Compound & Space group & Case & Method & Remark & Result \\
\hline
GeEt4 adsorbed on α-cristobalite SiO2(101) with 4.9 single silanols per nm² & - & coverage 0.61 per nm², intact & r²SCAN+rVV10 & - & closest nonbonded H···H contact between adsorbate and surface 1.97 angstrom \\
Al(C$_{2}$H$_{5}$)F$_{2}$/RhAl(110) with mixed Al/Rh termination & - & - & r²SCAN+rVV10//rev-vdW-DF2 & the same calculation in rev-vdW-DF2 missed its lab check & surface binding energy of the adsorbate, E$_{b}$ (negative if bound) -2.20 eV; formation energy ΔE$_{f}$ with respect to solid aluminum and gaseous CH$_{4}$, HF and H$_{2}$ -3.32 eV \\
SiFI3 adsorbed on Si-terminated MnP-type RhSi(011) (axes b < a < c) & - & - & detailed balance with unit sticking on r²SCAN+rVV10//rev-vdW-DF2 & the same calculation in rev-vdW-DF2 missed its lab check on binding energies; some starts fell apart, so it may be short-lived & log10(k$_{d}$/s⁻¹) for desorption at 200 °C 8.1; log10(k$_{d}$/s⁻¹) for desorption at 300 °C 9.6; log10(k$_{d}$/s⁻¹) for desorption at 400 °C 10.6 \\
Si$_{3}$N$_{4}$-on-silicon system with (001) substrate orientation & - & interstitial H (charge -1; 8.1 Å into the Si from the interface; nearest its centre are H at 0.0 Å, Si at 1.7 Å and Si at 2.4 Å) in a stack & PBEsol on HSE06 geometries & atoms' shifts narrowly missed their lab check; one small model of the interface & Si 2p ΔBE due to the defect (initial state, single atom, r = 4.2 Å from the defect centre) -0.49 eV; Si 2p ΔBE due to the defect (initial state, single atom, r = 4.3 Å from the defect centre) -0.23 eV; initial-state ΔBE(Si 2p) due to the defect (avg. of 4 atoms, 4.4 Å from defect center) -0.24 eV \\
c-boron nitride & - & tin replacing boron, net charge +1 e & HSE06 (partly with r²SCAN force constants) + T-matrix & not checked against measurements; the defect's scattering is probably a little low; a weak resonance can come from the cell's size; from a small supercell, whose images affect the defect strongly & frequency of resonant phonon scattering 5.4 THz \\
the gas-phase dissociative electron attachment e⁻ + SFBr → SF + Br⁻ & - & - & r²SCAN-D4//ωB97X-D3(BJ) & not checked against measurements & thermodynamic threshold energy at 0 K -0.94 eV \\
pristine NiSi(010) in the Pnma setting, where b is the smallest lattice parameter & - & reaction RuO4 → RuO3* + O*, 1.13 nm² supercell, gas pressure 10 Pa & transition-state theory on rev-vdW-DF2//r²SCAN+rVV10 & this method missed its lab check on sticking probabilities; a higher saddle may lie on the way; a structure isn't fully relaxed; other bonds change too; the slab has a lower form & log k$_{b}$ (base 10, backward reaction, s⁻¹) at 250 °C -0.4; log10 of the reaction probability per surface collision at 250 °C 0.0 \\
the bcc Mo(110) / fcc Ir(111) junction & - & the lowest in energy of 3 small samples, listed from the bottom up, matched at 14:15 surface cells, strained by up to 1.1%, each crystal's close-packed rows turned from the last one's by 11°, with about 50% of the atoms exchanged at random between the two interfacial planes & r²SCAN + Landauer transport & this method missed its lab check on sharp joins of pure metals; the mixing is imposed, and needn't be stable & specific resistance 1.17 fΩ m²; average reflection probability R for electrons incident from the lower Mo side 54.0 %; mean electron reflection probability for incidence from the upper Ir 71.6 %; G/A (Landauer) 0.5365 ×10¹⁵ S/m² \\
bare W(110) & - & MoO2Cl2 adsorbed on a full inhibitor layer of bis(dimethylamino)dimethylsilane (bound by SiMe2(NMe2)2 → SiC4H12N* + C2H6N*; 1.3 per nm²), less one molecule per cell,, 1.48 nm² cell, gas at 10 Pa & transition-state theory on r²SCAN+rVV10 & not checked against measurements; with estimated vibrations & log10 of the equilibrium fractional coverage of the molecular (non-dissociated) precursor state at 400 °C, ignoring its reactions 0.0 \\
few-layer MoSe$_{2}$ (N = 4, stacking order AbA BcB CbC BcB) & - & anion positions in capital letters, lowest atomic plane first & optB86b-vdW & not checked against measurements & lattice constant (fixed at the monolayer value) 3.291 angstrom; binding energy per interface between layers 25.22 meV Å⁻²; electrostatic potential difference (vacuum above minus vacuum below) -52.7 mV; out-of-plane 2D polarization (positive upward) -0.467 pC/m \\
reaction of [Hf(OH)$_{4}$(H$_{2}$O)$_{2}$] with H⁺ and Cl⁻ in water to give [HfCl(OH)$_{3}$(H$_{2}$O)$_{2}$] and H$_{2}$O & - & - & r²SCAN-D4/SMD//B3LYP-D4 with 12 explicit outer waters & not checked against measurements, and ωB97M-V/SMD's mean absolute error on binding constants is 1.8 log units & base-10 logarithm of the equilibrium constant at 25 °C 1.6 \\
the gas-phase reaction MgEtCl → MgCl + Et & - & - & ωB97M(2)//PBE0-D3(BJ) & not checked against measurements & bond strength as the dissociation enthalpy at T = 298 K 231.4 kJ mol⁻¹ \\
bixbyite In2O3 & Ia-3 & vanadium (V, which isn't a vacancy) on In's site, in its lowest form at each charge & r2SCAN & not checked against measurements & relaxation volume in charge state 0 -7.1 Å³ \\
SrTiO$_{3}$ in the perovskite structure with 1 La and 1 N substituting for Sr and O, respectively, per 4 f.u. & - & space group P1, fully optimized lattice, most stable atomic arrangement found & r²SCAN+rVV10 & not checked against measurements & normalised weight w_N at the valence band edge 0.45; normalised weight w_O at the valence band edge 0.44; normalised weight w_Ti at the valence band edge 0.05; CBM Ti fraction 0.92; CBM O fraction 0.05 \\
NClBr + Cl⁻ channel of DEA to gaseous NCl$_{2}$Br & - & - & r²SCAN-D4//ωB97X-D3(BJ) & not checked against measurements & thermodynamic threshold energy at 0 K -2.21 eV \\
hydrogenated amorphous silicon carbide (a-SiC:H, 42 at.% H, Si$_{40}$C$_{44}$H$_{60}$ cell) & - & reaction Si-CH3 + NH3 → Si-NH2 + CH4 of one molecule with one Si-CH3 bond, at a representative 1.88 Å Si–C bond, with the attacked Si coordinated by 4 C, and the leaving C by 3 H and 1 Si at 106°, 108° and 120° to that bond & transition-state theory on r²SCAN+rVV10 & not checked against measurements; the glass is a bond-switching model; no tunnelling or back reaction & base-10 logarithm of the ZPE-inclusive rate prefactor in s⁻¹ at 900 °C 13.1 \\
α-Fe$_{2}$O$_{3}$ (01$\bar{1}$2), clean surface & - & reaction Fe* + Al(CH3)3(g) → [1 Al in Fe's place]* + Fe(CH3)3(g) at a top Fe atom (originally bonded to 5 O), simulation cell with a 1.35 nm² cross-section parallel to the surface & rev-vdW-DF2//r²SCAN+rVV10 & not checked against measurements & reaction energy of the conversion -0.12 eV \\
HfN (hafnium nitride) & Fm$\bar{3}$m, cubic & fluorine in an interstitial position, ground-state configuration, F adjacent to 4 Hf and 4 N, for HF reacting to give dissolved F and free H$_{2}$ & RPBE on rescaled r²SCAN geometries & not checked against measurements & energy of solution ΔE$_{sol}$ (ZPE not included) 3.40 eV; solution energy with zero-point vibrational energy (ZPVE) evaluated at the r2SCAN level 3.39 eV \\
the aqueous cleavage of the Si-O bond of SiF3-OSi(OH)3 (a cluster model of SiO2) by F⁻ & - & 3 further explicit waters, etchant at 1 mol/L, associative path & ωB97M-V/SMD//B3LYP-D4 & this method missed its lab check; no saddle was found, so a constrained structure stands in for it & electronic energy of the first transition state (Si-F bond formation) relative to the separated reactants -62.9 kJ mol⁻¹ \\
SiF4 adsorbed on Ir(211) precovered with 16.4 Si per nm² & - & 1.09 nm² cell & RPBE//rev-vdW-DF2 & the same calculation in rev-vdW-DF2 missed its lab check on clean surfaces; the surface itself rearranges; the layer rearranges into a lower form than its reference; the layer is metastable & surface binding energy of the adsorbate, E$_{b}$ (negative if bound) 0.01 eV; weakening of adsorption relative to the clean surface (positive if weaker) -0.12 eV \\
cleavage of hydrogen from surface-bound CNH, with CN and H both staying adsorbed, on Mo$_{5}$Si$_{3}$(110) terminated by silicon & - & - & rev-vdW-DF2 & not checked against measurements & ΔE$_{rxn}$ (species adsorbed separately) -0.41 eV \\
reaction Al(C2H5)(Cp)* → Al(Cp)* + C2H5* on Al-terminated θ-CuAl2(001) & - & - & rev-vdW-DF2 & the path may not begin at the reactant's pose & d(Al–C) at the transition state for the bond being cleaved 2.61 angstrom; magnitude of the imaginary vibrational wavenumber at the saddle point, slab kept rigid 21 1/cm; zero-point energy correction to the forward activation energy -0.01 eV \\
Si$_{2}$N$_{2}$O (disilicon dinitride oxide) & Cmc2$_{1}$, orthorhombic & aluminum replacing silicon, charge +1, spin 1, about C1 symmetry, nucleus: O with 2 Si at 1.60 to 1.64 Å, 2.65 Å from the atom with the most spin, mean of 2 alike & r²SCAN on HSE06 geometries & - & ¹⁷O quadrupole coupling constant -4.73 MHz; ∫(ρ↑ − ρ↓) dV over the atom's Voronoi cell 0.030 electrons \\
a-Ga$_{2}$O$_{3}$ & - & O atom (bonded to 3 Ga at 1.84 to 1.99 Å), defect-free, melt-quenched sample 3 & r²SCAN with semicore states & such values missed their lab check; a learned potential made the glass & nuclear quadrupole coupling constant C_Q of ¹⁷O 4.73 MHz \\
gas-phase dissociative electron attachment e⁻ + Mo(O)Et → MoO + C2H5⁻ & - & - & r²SCAN-D4//ωB97X-D3(BJ) & not checked against measurements & thermodynamic threshold energy at 0 K 3.00 eV \\
amorphous multicomponent oxide with In, Ga and Zn cations in a mole ratio of 4:2:3 & - & Zn atom (bonded to 4 O; 3.63 Å from the defect) at interstitial H (charge -1; as H on metal; nearest metals Zn at 1.7 Å, In at 2.0 Å, Zn at 2.4 Å, Ga at 3.2 Å and In at 3.2 Å) & HSE06 on r²SCAN geometries & such values missed their lab check; a learned potential made the glass; usually not the lowest form at this charge & ⁶⁷Zn quadrupole coupling C_Q (eQV_zz/h) 22.1 MHz \\
pair of neutral K and In atoms in vacuum & - & b = 0 trajectory on the lowest electronic state found, as a function of relative translational energy & scalar-relativistic MP2 & not checked against measurements & distance of closest approach at 1000 eV 0.596 angstrom; distance of closest approach at 3000 eV 0.403 angstrom \\
InN (indium nitride) & - & nickel replacing indium & r²SCAN with HSE06 band edges & an unsure finite-size correction; less sure for a partly filled d or f shell; a charge may not be stable; this method missed its lab check & (0/+3) CTL above the VBM 0.17 eV; (0/+3) CTL below the CBM 0.51 eV \\
lutetium-doped wurtzite Al$_{0.67}$Sc$_{0.33}$N (16.7% of cation sites) & - & fully relaxed, single Al$_{24}$Sc$_{16}$Lu$_{8}$N$_{48}$ SQS, single domain & HSE06 & not checked against measurements & elastic stiffness C$_{11}$ 270 GPa; elastic stiffness C$_{12}$ 150 GPa; elastic stiffness C$_{13}$ 134 GPa; elastic stiffness C$_{33}$ 156 GPa; elastic stiffness C$_{44}$ 104 GPa \\
single Co atom on Se-deficient freestanding monolayer 1T-PtSe$_{2}$, with a closest pair of Se atoms removed from the top and bottom surfaces & - & relaxed adsorbed position, 46 atoms per periodic cell of the sheet & r²SCAN+rVV10 & - & HOMO energy relative to the vacuum level on the atom's side -5.14 eV; lowest unoccupied molecular orbital (LUMO) energy with respect to the vacuum on the atom's side of the sheet -4.62 eV \\
bare Mo(110) vs. a-SiO$_{2}$ (4.1 OH/nm²) & - & initial uptake of MoOCl4 after the inhibitor acetylacetone (enol) (100 Pa; a full layer wherever it stays), precursor partial pressure 10 Pa & transition-state theory on optB88-vdW//r²SCAN+rVV10 (no better than guessing on published processes) & r2SCAN+rVV10 missed its lab check on sticking probabilities; first steps on ideal surfaces, not a film's selectivity; one patch of a glass that a learned potential made; the slab has a lower form; this approach missed its lab check on selectivity; uptake on Mo(110) may be too high & log10 uptake rate on Mo(110) minus log10 uptake rate on SiO$_{2}$ at 250 °C 1.1 \\
Pca2_1 HfO$_{2}$ (101) slab in vacuum (8 cation layers) & - & polar axis: c, supercell: 1×2, negative-to-positive face transfer: 1 O²⁻ per 73 Å² & r²SCAN+rVV10 & not checked against measurements & average cation Bader charge in cation layer 7 (counted from the positive polar surface) 2.65 e; average cation Bader charge in cation layer 8 (counted from the positive polar surface) 2.58 e \\